First-principles data

substitutional Ta at a Si site of the coincidence interface joining Si-terminated CoSi2(111) to two graphene layers (one solute atom per 1.10 nm², matched at 3:7 surface cells, rotated by 10.9°, graphene strained by 0.1% and 0.1%) was studied in rev-vdW-DF2 (remark: not checked against measurements; an idealized interface, with no sites tried inside the graphene), where its minimum segregation energy over all sites, relative to a substitutional site in bulk CoSi2 (negative if bound) equals -0.22 eV.
Within r²SCAN, Si-site Mg at the coincidence heterointerface of CoSi2(111) (Si termination) with TaN(0001) (WC prototype, N termination) (substituting on the most open Si site, one solute atom per 0.86 nm², matched at 7:12 surface cells, rotated by 10.9°, TaN strained by -2.2% and -2.2%) (remark: not checked against measurements; an idealized interface, with no sites tried inside the TaN; a lower structure may exist; the clean interface may be only metastable) is found to have an energy of the segregated solute minus that of the solute on a substitutional site in bulk CoSi2 of -1.02 eV.
Within r²SCAN, the Ti atom occupying an interfacial Si site in the CoSi2(111)/3C-SiC(111) coincidence structure (both slabs Si-terminated) (one solute atom per 1.10 nm², matched at 9:13 surface cells, rotated by 13.9°, SiC strained by 1.5% and 1.5%) (remark: not checked against measurements; an idealized interface, with no sites tried inside the SiC) is found to have a minimum segregation energy over all sites, relative to a substitutional site in bulk CoSi2 (negative if bound) of -0.67 eV.
Within r²SCAN, P substituting for Si at the coincidence interface of Si-terminated CoSi2(111) with bcc Ta(110) (one solute atom per 1.22 nm², matched at 5:8 surface cells, rotated by 24.7°, Ta strained by 0.5% and -1.5%) (remark: not checked against measurements; an idealized interface, with no sites tried inside the Ta) is found to have a minimum segregation energy over all sites, relative to a substitutional site in bulk CoSi2 (negative if bound) of -0.60 eV.
CoSi2(111)/wurtzite AlN(000-1) coincidence interface with Si and N terminations respectively, As on a Si site (substituting on the most open Si site, one solute atom per 1.10 nm², matched at 9:13 surface cells, rotated by 13.9°, AlN strained by 0.7% and 0.7%) was studied in r²SCAN (remark: not checked against measurements; an idealized interface, with no sites tried inside the AlN), where its energy of the segregated solute minus that of the solute on a substitutional site in bulk CoSi2 equals -0.51 eV.